## O vacancy near the interface of monoclinic ZrO₂(001) on amorphous SiO₂, 0.6 Å into the amorphous SiO2 from interface 2, at a site bonded to 1 Si + 1 Zr
HSE06 results
remark: one site in one model
net spin moment (charge state -1): 1 μB
shortest distance across the vacancy, Si-Zr (charge state -1): 2.94 Å
largest Hirshfeld spin of one atom, on Zr (charge state -1): 0.45 μB

## O-on-C substitutional center near the interface of SiO₂ with the polar basal planes of 4H-SiC, 0.5 Å into the 4H-SiC from interface 1, the Si face, (0001), of 4H-SiC against SiO2, at a site bonded to 4 Si
HSE06 results
remark: one site in one model
net spin moment (charge state 0): 0.00 μB
length of the O atom's shortest bond, to Si (charge state 0): 1.651 Å
intrinsic atomic orbital (IAO) charge of the O atom (charge state 0): -0.88 e

## interstitial H in the HfO₂/Ge(001) interface region, 0.4 Å into the Ge from interface 2, the lower (001) face of Ge against HfO2, bonded to 1 O at charge +1, bonded to 1 O at charge -1
HSE06 results
remark: one site in one model; its rebonding leaves an atom further out short of a bond
net spin moment (charge state 0): 1 μB
length of the H atom's shortest bond, to Ge (charge state 0): 1.569 Å
intrinsic atomic orbital (IAO) charge of the H atom (charge state 0): -0.03 e
largest Hirshfeld spin of one atom, on Ge (charge state 0): 0.38 μB

## an O vacancy near the interface of amorphous Al2O3 on SnO(001), 1.5 Å into the amorphous Al2O3 from interface 2, at a site bonded to 3 Al
HSE06+D3(BJ) results
remark: one site in one model
net spin moment (charge state +2): 0.00 μB
shortest distance across the vacancy, Al-Al (charge state +2): 3.37 Å

## Ta_i in amorphous Si₂N₂O, charge 0, mean over cells
r2SCAN results
remark: a learned potential made the glass; the guest binds to a flaw of the glass in some cells
net spin moment (at the start of migration): 1 μB
distance from Ta to its nearest atom (at the start of migration): 2.00 Å
strain energy of the glass (at the start of migration): 8.69 eV

## interstitial H in the SiO₂/Si(001) interface region, 0.5 Å into the Si from interface 1, bonded to 1 O at charge +1, bonded to 1 Si at charge -1
HSE06 results
remark: one site in one model
net spin moment (charge state 0): 1 μB
length of the H atom's shortest bond, to Si (charge state 0): 1.487 Å
intrinsic atomic orbital (IAO) charge of the H atom (charge state 0): -0.08 e
largest Hirshfeld spin of one atom, on Si (charge state 0): 0.48 μB

## one O atom on free-standing graphene with a divacancy whose 4 rim atoms each carry one H, at its deepest site
RPBE-D3(0) on r2SCAN+rVV10 geometries results
remark: a lower state that displaces an atom of the sheet isn't counted
net spin moment: 1.96 μB

## N replacing O near the interface of an amorphous SiO₂ layer on amorphous InGaZnO₄, 0.3 Å into the amorphous SiO2 from interface 1, at a site bonded to 1 In + 1 Si + 1 Zn
HSE06 results
remark: one site in one model
net spin moment (charge state +3): 2 μB
length of the N atom's shortest bond, to O (charge state +3): 1.249 Å
intrinsic atomic orbital (IAO) charge of the N atom (charge state +3): -0.02 e
largest Hirshfeld spin of one atom, on N (charge state +3): 1.25 μB

## Ga3-coordinated Se that takes the place of an N dangling-bond atom near the interface of Si₃N₄ deposited on polar-face GaN, 1.1 Å into the GaN from interface 2, the N face, (000-1), of GaN against Si3N4
HSE06 results
remark: one site in one model
net spin moment (charge state +1): 1 μB
length of the Se atom's shortest bond, to Ga (charge state +1): 2.366 Å
intrinsic atomic orbital (IAO) charge of the Se atom (charge state +1): -0.05 e
largest Hirshfeld spin of one atom, on N (charge state +1): 0.63 μB

## Ga on Hf's site near the interface of amorphous HfO2 on amorphous InGa3Zn2O8, 5.8 Å into the amorphous HfO2 from interface 2, at a site bonded to 7 O
HSE06 results
remark: one site in one model
net spin moment (charge state +1): 0.00 μB
length of the Ga atom's shortest bond, to O (charge state +1): 1.890 Å
intrinsic atomic orbital (IAO) charge of the Ga atom (charge state +1): 1.04 e

## As dangling bond (backed by one Al, one Ga and one In) with S in place of the As near the interface of Al2O3 on As-terminated In0.5Ga0.5As(001), 1.1 Å into the In0.5Ga0.5As from interface 1, the upper As-terminated (001) face of In0.5Ga0.5As against Al2O3
HSE06 results
remark: one site in one model
net spin moment (charge state 0): 0.00 μB
length of the S atom's shortest bond, to Al (charge state 0): 2.265 Å
intrinsic atomic orbital (IAO) charge of the S atom (charge state 0): -0.36 e

## a Si vacancy near the interface of Al2O3 on Si(001), 8.6 Å into the Si from interface 2, the lower (001) face of Si against Al2O3, at a site bonded to 4 Si
HSE06 results
remark: one site in one model
net spin moment (charge state -2): 2 μB
shortest distance across the vacancy, Si-Si (charge state -2): 3.19 Å
largest Hirshfeld spin of one atom, on Si (charge state -2): 0.40 μB

## one Br atom on free-standing monolayer 1H-WS₂ lacking two S atoms, one from each face and as near each other as possible, at the transition state for passing through
RPBE-D3(0) on r2SCAN+rVV10 geometries results
remark: bonds of the sheet break open; new bonds form within the sheet; an electronic state is unsure
net spin moment: 1 μB

## Cu replacing In near the interface of an amorphous HfO₂ layer on amorphous In₃GaZn₂O₈, 0.6 Å into the amorphous In3GaZn2O8 from interface 2, at a site bonded to 6 O
HSE06 results
remark: one site in one model; a broken-symmetry spin state
net spin moment (charge state +2): 0.00 μB
length of the Cu atom's shortest bond, to O (charge state +2): 1.912 Å
intrinsic atomic orbital (IAO) charge of the Cu atom (charge state +2): 1.31 e
largest Hirshfeld spin of one atom, on Cu (charge state +2): -0.66 μB

## H_i near the a-HfO₂/1L-WS₂ interface, 5.6 Å into the amorphous HfO2 from interface 2, bonded to 1 O at charge +1, bonded to 3 Hf at charge -1
HSE06+D3(BJ) results
remark: one site in one model; its depth differs with its charge
net spin moment (charge state +1): 0.00 μB
length of the H atom's shortest bond, to O (charge state +1): 0.965 Å
intrinsic atomic orbital (IAO) charge of the H atom (charge state +1): 0.39 e

## O interstitial at SiO₂/polar GaN interfaces, 5.1 Å into the GaN from interface 2, the N face, (000-1), of GaN against SiO2, bonded to 4 Ga at charge +2, bonded to 3 Ga at charge -2
HSE06 results
remark: one site in one model; the defect moves or rebonds away from this site
net spin moment (charge state +2): 2 μB
length of the O atom's shortest bond, to Ga (charge state +2): 1.952 Å
intrinsic atomic orbital (IAO) charge of the O atom (charge state +2): -0.70 e
largest Hirshfeld spin of one atom, on N (charge state +2): 0.74 μB